Calculated properties

## wurtzite AlN, platinum substituting for aluminum, charge -1, spin 1, about Cs symmetry, nucleus: Al with 4 N at 1.82 to 1.90 Å, 3.04 Å from the atom with the most spin, mean of 2 alike
HSE06 hybrid DFT results
e²qQ/h of ²⁷Al: -5.14 MHz
quadrupolar asymmetry parameter η$_Q$: 0.20
N↑ − N↓ in the atom's Voronoi cell: 0.012 electrons
l = 0 projected spin population in the atom's PAW sphere: 0.001 electrons
PAW-sphere p spin population of the atom: 0.001 electrons
N$_d$↑ − N$_d$↓ in the atom's PAW sphere: 0.003 electrons

## α-Al2O3 (R-3c), Zn on Al's site next to Zr on Al's site, charge -1, spin 1/2, about C1 symmetry, nucleus: Al with 6 O at 1.85 to 2.01 Å, 3.52 Å from the atom with the most spin
HSE06 hybrid DFT results
e²qQ/h of ²⁷Al: -5.76 MHz
quadrupolar asymmetry parameter η$_Q$: 0.35
N↑ − N↓ in the atom's Voronoi cell: 0.005 electrons
l = 0 projected spin population in the atom's PAW sphere: 0.002 electrons
PAW-sphere p spin population of the atom: 0.002 electrons
N$_d$↑ − N$_d$↓ in the atom's PAW sphere: 0.001 electrons